Simulation summary

the Ti + Mn system (two neutral atoms in free space) (head-on impact, CM-frame energies, lowest electronic state obtained) was studied in scalar-relativistic MP2 (remark: not checked against measurements), where its minimum internuclear distance at a collision energy of 100 eV equals 0.870 Å, its minimum internuclear distance at a collision energy of 300 eV equals 0.687 Å, its minimum internuclear distance at a collision energy of 1000 eV equals 0.504 Å and its minimum internuclear distance at a collision energy of 3000 eV equals 0.3377 Å. Within scalar-relativistic ωB97M-V, an isolated pair of neutral Ba and Au atoms (lowest electronic state found, head-on collision, by centre-of-mass energy) (remark: not checked against measurements) is found to have a minimum internuclear distance at a collision energy of 1 eV of 2.133 Å, a minimum internuclear distance at a collision energy of 3 eV of 2.017 Å, a minimum internuclear distance at a collision energy of 10 eV of 1.803 Å, a minimum internuclear distance at a collision energy of 30 eV of 1.559 Å, a minimum internuclear distance at a collision energy of 100 eV of 1.280 Å and a minimum internuclear distance at a collision energy of 300 eV of 1.036 Å.